Calculations on ordered Sr$_{0.5}$Ca$_{0.5}$Br in R$\bar{3}$m (+3% uniaxial strain along [1-100]) with DFT (r2SCAN) yield a lowest optical phonon at the zone centre (negative if imaginary) of 40.98 cm⁻¹.